First-principles data

We ran r²SCAN+rVV10 on Cu2HgIn2S5(010) surface (Cm) (5.9 Å film) and found that its calculated energy band gap is 0.21 eV.